First-principles data

At the r2SCAN level, SrNpF6 [P21/m] shows a net magnetic moment μ of 0.00 μB per atom.